{"formula": "Zr3Be5Si", "sg": "P-6m2, No. 187", "xc": "r2SCAN meta-GGA", "G [GPa]": 112, "E [GPa]": 261}
{"formula": "CsPtGa4Si2", "sg": "P4/mmm, No. 123", "xc": "r2SCAN meta-GGA", "G [GPa]": 22, "E [GPa]": 56}
{"formula": "KLaCu2Sb2S6", "sg": "Pmn2_1, No. 31", "xc": "r²SCAN+rVV10", "G [GPa]": 18, "E [GPa]": 46}
{"formula": "alpha-MnAs", "xc": "r2SCAN meta-GGA", "G [GPa]": 45, "E [GPa]": 111}
{"formula": "Dy12Ti2Si10O41", "sg": "C2/m, No. 12", "xc": "r2SCAN meta-GGA", "G [GPa]": 57, "E [GPa]": 150}
{"formula": "LiCu3Co6O12", "sg": "P-31m, No. 162", "xc": "r2SCAN meta-GGA", "G [GPa]": 50, "E [GPa]": 130}
{"formula": "Zr3In", "sg": "Pm-3n, No. 223", "xc": "r2SCAN meta-GGA", "G [GPa]": 54, "E [GPa]": 137}
{"formula": "ordered inverse spinel Mg2VO4", "sg": "P4_122, No. 91", "xc": "r2SCAN meta-GGA", "G [GPa]": 76, "E [GPa]": 196}
{"formula": "Zn2PtO4", "sg": "P2/c", "xc": "r2SCAN meta-GGA", "G [GPa]": 58, "E [GPa]": 156}
{"formula": "AgAuAl2O4", "sg": "P2/m, No. 10", "xc": "r2SCAN meta-GGA", "G [GPa]": 74, "E [GPa]": 195}
{"formula": "Zr4Pt4In3Te", "sg": "P-43m, No. 215", "xc": "r2SCAN meta-GGA", "G [GPa]": 38, "E [GPa]": 103}
{"formula": "AgZn2AlSe3S", "sg": "Cm, No. 8", "xc": "r²SCAN+rVV10", "G [GPa]": 24, "E [GPa]": 65}